- AlBP2 (space group P3m1): PET-MAD-S 1.6 (machine-learned potential) softest optical mode frequency at q = 0 (negative if unstable) 140.8 cm-1
- C15 ZrIr₂: r2SCAN meta-GGA softest optical mode frequency at q = 0 (negative if unstable) -86.07 cm-1
- MoSi2-type Au₂Al: DFT (PBEsol) softest optical mode frequency at q = 0 (negative if unstable) 91.56 cm-1
- mercury sulfide (HgS) (space group P3₂21, no. 154), in the HgSe lattice: DFT-LDA (remark: doubtful: it relaxed to a cell whose proportions differ from the given one's by over 8%) softest optical mode frequency at q = 0 (negative if unstable) 23.53 cm-1
- AlCu (space group P4/mmm), +2% biaxial strain in the (110) plane: r2SCAN meta-GGA softest optical mode frequency at q = 0 (negative if unstable) 214.8 cm-1
- cubic RbPbBr₃ (space group Pm3̄m, no. 221): DFT (PBEsol) softest optical mode frequency at q = 0 (negative if unstable) -33.45 cm-1
- ordered Si₀.₁₂₅Ge₀.₈₇₅ (space group Pmm2, no. 25), [100], [010] shear strain component = +1.5%: Tersoff (force field) softest optical mode frequency at q = 0 (negative if unstable) 109.5 cm-1
- titanium selenide (TiSe) (space group P6₃/mmc, no. 194), +2.4% equibiaxial strain in (0001): SevenNet-l3i5 (machine-learned potential) softest optical mode frequency at q = 0 (negative if unstable) 152.7 cm-1
- CuPt-ordered GaP₀.₅As₀.₅ (space group R3m, no. 160), +2% biaxial strain in (0001), no Poisson relaxation: DFT (PBEsol) softest optical mode frequency at q = 0 (negative if unstable) 69.23 cm-1
- alpha-LiAlO2 (space group R-3m), +1.6% uniaxial strain along [1-100]: rigid-ion Morse (force field) softest optical mode frequency at q = 0 (negative if unstable) 279.7 cm-1
- fluorite-type CoSi₂: optB88-vdW softest optical mode frequency at q = 0 (negative if unstable) 314.5 cm-1
- tin oxide (SnO), two-dimensional structure, biaxially strained in plane by +2%: DFT-LDA softest optical mode frequency at q = 0 (negative if unstable) 108.7 cm-1
- Zn2GaIn3O8 (space group R-3m): DFT (PBEsol) softest optical mode frequency at q = 0 (negative if unstable) 78.16 cm-1, direction-averaged optical dielectric constant 4.661, direction-averaged n(0) 2.159
- niobium zirconium titanium oxide (NbZr₂TiO₈) (space group P4̄m2, no. 115): MACE-MPA-0 (machine-learned potential) softest optical mode frequency at q = 0 (negative if unstable) -136.4 cm-1
- WZ InP, +2% biaxial strain in (0001), no Poisson relaxation: DFT (PBEsol) softest optical mode frequency at q = 0 (negative if unstable) 52.64 cm-1
- ordered Zn₀.₅Hg₀.₅I₂ (space group P4̄m2, no. 115), +2.4% biaxial strain in (001), no Poisson relaxation: PBE+D3(BJ) softest optical mode frequency at q = 0 (negative if unstable) 16.95 cm-1